First-principles data

formula	space group	method	result
K2LiCaI5	Cmc2_1	r²SCAN+rVV10	3p-projected electron count per K site in the occupied bands 6.0; K 3p-band center vs. VBM (occupied states) -12.68 eV; 5p-projected electron count per I site in the occupied bands 5.7; I 5p-band center vs. VBM (occupied states) -1.16 eV
Ti8Nb2CrSb5	I422	r2SCAN meta-GGA	3d-projected electron count per Ti site in the occupied bands 3.0; centroid of the occupied Ti 3d PDOS (EF = 0) -1.48 eV; 4d-projected electron count per Nb site in the occupied bands 4.5; centroid of the occupied Nb 4d PDOS (EF = 0) -2.16 eV; 3d-projected electron count per Cr site in the occupied bands 5.0; centroid of the occupied Cr 3d PDOS (EF = 0) -1.91 eV
C12H24MgO2	P-1	r²SCAN+rVV10	1s-projected electron count per H site in the occupied bands 0.7; H 1s-band center vs. VBM (occupied states) -6.40 eV; 2p-projected electron count per C site in the occupied bands 3.0; C 2p-band center vs. VBM (occupied states) -5.92 eV; 2p-projected electron count per O site in the occupied bands 4.4; O 2p-band center vs. VBM (occupied states) -6.16 eV
Ce2HTe2F	P-6m2	r2SCAN meta-GGA	5d-projected electron count per Ce site in the occupied bands 1.7; Ce 5d-band center vs. VBM (occupied states) -3.56 eV; 4f-projected electron count per Ce site in the occupied bands 1.2; Ce 4f-band center vs. VBM (occupied states) -0.50 eV; 1s-projected electron count per H site in the occupied bands 1.2; H 1s-band center vs. VBM (occupied states) -3.20 eV
K2MgRh2O6	R-3	r2SCAN meta-GGA	3p-projected electron count per K site in the occupied bands 5.9; centroid of the occupied K 3p PDOS (EF = 0) -13.69 eV; 4d-projected electron count per Rh site in the occupied bands 7.0; centroid of the occupied Rh 4d PDOS (EF = 0) -3.26 eV; 2p-projected electron count per O site in the occupied bands 5.0; centroid of the occupied O 2p PDOS (EF = 0) -3.58 eV
KV2Br6	C2/m	r²SCAN+U+rVV10	3p-projected electron count per K site in the occupied bands 6.0; centroid of the occupied K 3p PDOS (EF = 0) -13.40 eV; 3d-projected electron count per V site in the occupied bands 3.5; centroid of the occupied V 3d PDOS (EF = 0) -1.76 eV; 4p-projected electron count per Br site in the occupied bands 5.5; centroid of the occupied Br 4p PDOS (EF = 0) -3.04 eV
Al2(AsO4)(OH)3	C2/m	r2SCAN meta-GGA	4p-projected electron count per As site in the occupied bands 1.2; As 4p-band center vs. VBM (occupied states) -4.68 eV; 2p-projected electron count per O site in the occupied bands 5.1; O 2p-band center vs. VBM (occupied states) -2.53 eV
Ba2Zn3Ga4Ge	P-4m2	r2SCAN meta-GGA	4p-projected electron count per Ga site in the occupied bands 2.8; centroid of the occupied Ga 4p PDOS (EF = 0) -2.55 eV; 4s-projected electron count per Ge site in the occupied bands 1.4; centroid of the occupied Ge 4s PDOS (EF = 0) -8.39 eV; 4p-projected electron count per Ge site in the occupied bands 3.0; centroid of the occupied Ge 4p PDOS (EF = 0) -3.28 eV
cesium tetragermanate	P6_3/m	r2SCAN meta-GGA	2p-projected electron count per O site in the occupied bands 5.1; O 2p-band center vs. VBM (occupied states) -2.29 eV
C16H13N3O6S	P-1	r²SCAN+rVV10	2p-projected electron count per C site in the occupied bands 2.7; C 2p-band center vs. VBM (occupied states) -4.77 eV; 1s-projected electron count per H site in the occupied bands 0.6; H 1s-band center vs. VBM (occupied states) -5.56 eV; 2p-projected electron count per O site in the occupied bands 4.6; O 2p-band center vs. VBM (occupied states) -3.30 eV
HfFe6Ga6	Immm	r2SCAN meta-GGA	4p-projected electron count per Ga site in the occupied bands 2.4; centroid of the occupied Ga 4p PDOS (EF = 0) -3.68 eV
K2PbGeBr6	R3	r²SCAN+rVV10	3p-projected electron count per K site in the occupied bands 6.0; K 3p-band center vs. VBM (occupied states) -13.38 eV; 6s-projected electron count per Pb site in the occupied bands 2.0; Pb 6s-band center vs. VBM (occupied states) -7.39 eV; 6p-projected electron count per Pb site in the occupied bands 1.4; 4s-projected electron count per Ge site in the occupied bands 1.9
Rb2LiInP2	Ibam	r²SCAN+rVV10	4p-projected electron count per Rb site in the occupied bands 6.0; Rb 4p-band center vs. VBM (occupied states) -11.93 eV; 5s-projected electron count per In site in the occupied bands 1.0; In 5s-band center vs. VBM (occupied states) -5.80 eV; 5p-projected electron count per In site in the occupied bands 1.9; 3p-projected electron count per P site in the occupied bands 4.4
BaCuSn2Se4	Cmcm	r²SCAN+rVV10	5p-projected electron count per Ba site in the occupied bands 6.0; centroid of the occupied Ba 5p PDOS (EF = 0) -13.35 eV; 3d-projected electron count per Cu site in the occupied bands 9.8; centroid of the occupied Cu 3d PDOS (EF = 0) -2.11 eV; 5s-projected electron count per Sn site in the occupied bands 1.8; centroid of the occupied Sn 5s PDOS (EF = 0) -6.03 eV
NaTlCdCl6	P-31c	r²SCAN+rVV10	6s-projected electron count per Tl site in the occupied bands 1.0; Tl 6s-band center vs. VBM (occupied states) -5.55 eV; 6p-projected electron count per Tl site in the occupied bands 1.3; 4d-projected electron count per Cd site in the occupied bands 10; Cd 4d-band center vs. VBM (occupied states) -6.22 eV; 3p-projected electron count per Cl site in the occupied bands 5.5
Sc6CoGa5	Cmmm	r2SCAN meta-GGA	4p-projected electron count per Ga site in the occupied bands 2.5; centroid of the occupied Ga 4p PDOS (EF = 0) -2.53 eV
C7H14Ag2N4S2	P-1	r²SCAN+rVV10	1s-projected electron count per H site in the occupied bands 0.6; H 1s-band center vs. VBM (occupied states) -5.79 eV; 3p-projected electron count per S site in the occupied bands 4.3; S 3p-band center vs. VBM (occupied states) -3.14 eV
Na5CeO5	C2/m	r2SCAN meta-GGA	5d-projected electron count per Ce site in the occupied bands 1.6; centroid of the occupied Ce 5d PDOS (EF = 0) -2.20 eV; 4f-projected electron count per Ce site in the occupied bands 0.9; centroid of the occupied Ce 4f PDOS (EF = 0) -0.96 eV; 2p-projected electron count per O site in the occupied bands 5.0; centroid of the occupied O 2p PDOS (EF = 0) -1.30 eV
Ho2CoGe2	C2/m	r2SCAN meta-GGA	5d-projected electron count per Ho site in the occupied bands 2.2; centroid of the occupied Ho 5d PDOS (EF = 0) -2.48 eV; 3d-projected electron count per Co site in the occupied bands 7.9; centroid of the occupied Co 3d PDOS (EF = 0) -1.91 eV; 4s-projected electron count per Ge site in the occupied bands 1.3; centroid of the occupied Ge 4s PDOS (EF = 0) -8.97 eV
Na4CuAuAs2	C2/m	r2SCAN meta-GGA	3d-projected electron count per Cu site in the occupied bands 9.8; Cu 3d-band center vs. VBM (occupied states) -2.36 eV; 5d-projected electron count per Au site in the occupied bands 9.7; Au 5d-band center vs. VBM (occupied states) -4.42 eV; 4s-projected electron count per As site in the occupied bands 1.7; As 4s-band center vs. VBM (occupied states) -10.39 eV
Sr3Fe2GeO9	P-3m1	r²SCAN+U	3d-projected electron count per Fe site in the occupied bands 5.6; centroid of the occupied Fe 3d PDOS (EF = 0) -5.85 eV; 4s-projected electron count per Ge site in the occupied bands 0.5; centroid of the occupied Ge 4s PDOS (EF = 0) -8.08 eV; 4p-projected electron count per Ge site in the occupied bands 0.9; centroid of the occupied Ge 4p PDOS (EF = 0) -4.90 eV
ZrTi2Ga4	I4/mmm	r2SCAN meta-GGA	4d-projected electron count per Zr site in the occupied bands 3.1; centroid of the occupied Zr 4d PDOS (EF = 0) -1.70 eV; 3d-projected electron count per Ti site in the occupied bands 3.0; centroid of the occupied Ti 3d PDOS (EF = 0) -1.44 eV; 4s-projected electron count per Ga site in the occupied bands 1.0; centroid of the occupied Ga 4s PDOS (EF = 0) -6.89 eV
V4ZnAsN2	P-6m2	r2SCAN meta-GGA	3d-projected electron count per V site in the occupied bands 3.8; centroid of the occupied V 3d PDOS (EF = 0) -2.61 eV; 3d-projected electron count per Zn site in the occupied bands 10; centroid of the occupied Zn 3d PDOS (EF = 0) -7.15 eV; 4s-projected electron count per As site in the occupied bands 1.6; centroid of the occupied As 4s PDOS (EF = 0) -12.24 eV
Ni4Zn3	R-3	r2SCAN meta-GGA	3d-projected electron count per Ni site in the occupied bands 9.0; centroid of the occupied Ni 3d PDOS (EF = 0) -1.82 eV; 3d-projected electron count per Zn site in the occupied bands 10; centroid of the occupied Zn 3d PDOS (EF = 0) -7.44 eV
CuAuZn4	C2/m	r2SCAN meta-GGA	3d-projected electron count per Cu site in the occupied bands 9.8; centroid of the occupied Cu 3d PDOS (EF = 0) -3.33 eV; 5d-projected electron count per Au site in the occupied bands 9.8; centroid of the occupied Au 5d PDOS (EF = 0) -5.66 eV; 3d-projected electron count per Zn site in the occupied bands 10; centroid of the occupied Zn 3d PDOS (EF = 0) -8.01 eV
K2BaCaSb2	Pmc21	r²SCAN+rVV10	3p-projected electron count per K site in the occupied bands 6.0; K 3p-band center vs. VBM (occupied states) -14.57 eV; 5p-projected electron count per Ba site in the occupied bands 6.0; Ba 5p-band center vs. VBM (occupied states) -13.26 eV; 5s-projected electron count per Sb site in the occupied bands 1.8; Sb 5s-band center vs. VBM (occupied states) -7.62 eV
Yb2Co(SO4)2(TeO3)2	P-1	r²SCAN+U	5d-projected electron count per Yb site in the occupied bands 1.2; Yb 5d-band center vs. VBM (occupied states) -4.34 eV; 4f-projected electron count per Yb site in the occupied bands 13; Yb 4f-band center vs. VBM (occupied states) -1.95 eV; 3d-projected electron count per Co site in the occupied bands 7.2; Co 3d-band center vs. VBM (occupied states) -2.30 eV
Zr3RhPdAuZn3	P-6	r2SCAN meta-GGA	4d-projected electron count per Zr site in the occupied bands 3.2; centroid of the occupied Zr 4d PDOS (EF = 0) -2.25 eV; 4d-projected electron count per Rh site in the occupied bands 8.3; centroid of the occupied Rh 4d PDOS (EF = 0) -3.15 eV; 4d-projected electron count per Pd site in the occupied bands 9.2; centroid of the occupied Pd 4d PDOS (EF = 0) -3.79 eV
LaCu2Ag2	I4/mmm	r2SCAN meta-GGA	4d-projected electron count per Ag site in the occupied bands 9.8; centroid of the occupied Ag 4d PDOS (EF = 0) -5.09 eV
C16H18Cs2N4O12V2	P-1	r²SCAN+rVV10	5p-projected electron count per Cs site in the occupied bands 6.0; Cs 5p-band center vs. VBM (occupied states) -6.72 eV; 3d-projected electron count per V site in the occupied bands 3.0; V 3d-band center vs. VBM (occupied states) -3.52 eV; 2p-projected electron count per C site in the occupied bands 2.6; C 2p-band center vs. VBM (occupied states) -5.12 eV
Zr3NiAl3Si2	P-62m	r2SCAN meta-GGA	3p-projected electron count per Si site in the occupied bands 3.0; centroid of the occupied Si 3p PDOS (EF = 0) -3.52 eV
Cs(BF4)2	C2/m	r2SCAN meta-GGA	5p-projected electron count per Cs site in the occupied bands 6.0; Cs 5p-band center vs. VBM (occupied states) -3.17 eV; 2p-projected electron count per B site in the occupied bands 0.8; B 2p-band center vs. VBM (occupied states) -4.07 eV; 2p-projected electron count per F site in the occupied bands 5.5; F 2p-band center vs. VBM (occupied states) -2.00 eV